DFT results

We ran PBEsol+DMFT on a neutral Sb-on-Ti antisite (14-fold site) in Ti6CoSb2 (P-62m) (27-atom cell) and found that its largest persistent d-electron local moment in the paramagnet is 0.208 Bohr magnetons and its max. instantaneous d moment is 1.699 Bohr magnetons.